Calculated properties

r²SCAN predicts that Pd2Cl5F3 [Cm] has a formation energy of -0.8 eV per atom.
SevenNet-0+D3(BJ) (machine-learned potential) gives Ba4SrN2S2 [C2/m] a formation energy of -1.2 eV per atom.
SOGGA11 predicts that PbSn3Se3S [Amm2] has a formation energy of -0.4 eV per atom.
PET-MAD-S 1.6 (machine-learned potential) predicts that NaLuPoTe [R3m] (1 + 1 superlattice) has a formation energy of -1.4 eV per atom.